Task: estimate the PBEsol on rescaled r2SCAN geometries result for the Ti-H pair (Ti on Cu's site and interstitial H) in Cu (Fm-3m) (108-site supercell, 1.96 Å apart, sharing 4 host neighbours, H beside 5 Cu) (remark: not checked against measurements).
Answer: pair binding energy (positive when binding is favorable) 0.092 eV